DFT results

rutile titanium(IV) oxide, Au dopant on a Ti site (AuTi), charge +1, atom: Au with 6 O at 1.98 to 2.00 Å, part of the defect; r2SCAN ΔSCF (remark: such values missed their lab check, which had only other elements; the frozen core may make Au's shifts too large; less sure, as charge may have moved towards the hole); Au 4f core-level binding energy shift relative to substitutional Au on the Ti site in charge state -3: 5.69 eV; final-state contribution to the Au 4f core-level shift relative to Au on the Ti site in charge state -3: -0.19 eV